DFT results

Formula & Space group & System & Theory & Remark & Result \\
\hline
ordered Hf0.5Zr0.5SSe & P21/m & nanosheet, 2-layer slab & rVV10 & - & electron affinity (EA) 5.30 eV \\
Rb3NiO2 & P42/mnm & (100) facet, 12.5 Å slab & SevenNet-0 (machine-learned potential) & - & surface energy per unit area 0.16 J m⁻² \\
Li2IrCl6 & R-3 & - & optPBE-vdW & - & density of states within about 0.4 eV of the Fermi energy 0.620 states/eV per atom; spin polarization near the Fermi level -29.48 %; highest spin moment of any atom 0.567 μB \\
ZrNb3C3 & R3m & - & DFT (PBEsol) & - & heat of formation -0.60 eV per atom \\
HgPb2Br4 & C2/m & (001) facet, 7.2 Å slab & DFT (PBEsol) & - & surface energy per unit area 0.16 J m⁻² \\
NbAu6Zn & P4/mmm & - & PBEsol+DMFT & - & calculated Eg 0.00 eV \\
CaMgSb & I4/mmm & (100) facet, 4.4 Å slab & HISS & - & calculated Eg (direct) 0.638 eV \\
La6SnBi & P4/mmm & In on the Sn site (In_Sn), 1 out of 4 & DFT (r2SCAN) & - & substitutional energy 0.72 eV \\
Ti6Ag5Au3 & Amm2 & - & MACE-MPA-0 (machine-learned potential) & - & G_VRH 39.96 GPa; polycrystalline Young's modulus (Hill) 108.4 GPa; highest Γ-point phonon frequency of the simulation cell 257.5 1/cm; Ti3Au4–Ti3Ag4 mixing energy (I4/mmm endmembers as reference) -17.09 meV atom⁻¹; Voigt-Reuss-Hill Poisson ratio ν_VRH 0.356; longitudinal wave speed cL in a polycrystal 4.277 km s⁻¹ \\
Hf2Ti3Ge4 & P21/c & - & PET-OMAD-S (machine-learned potential) & - & heat of formation -0.85 eV per atom \\
Ti2WCo & P4/mmm & neutral missing Ti atom (v_Ti), simulation box of 32 atoms & r2SCAN+rVV10 & doubtful & total spin magnetic moment of the cell 3.128 μB \\
Zr2Al2Si2C5 & R-3m & neutral missing Al atom (v_Al), 33-atom supercell, elemental reference states & PET-OMat-S (machine-learned potential) & - & defect formation energy 4.11 eV \\
Ba2Pt3PdGa4 & C222 & Sn on the Ga site (Sn_Ga) (site 3 of 3), 1 out of 12 & PET-OMAD-S (machine-learned potential) & - & substitutional energy -0.05 eV \\
SrCuNiP2 & I-4m2 & (100) facet, 8.0 Å slab & DFT (r2SCAN) & - & calculated Eg 0.00 eV \\
Cs2MgSnTe4 & I-42m & - & TASK & - & conduction-band effective mass 0.72 m0 \\
IrCo8 & I4/mmm & - & DFT (PBEsol) & - & heat of formation 0.04 eV per atom \\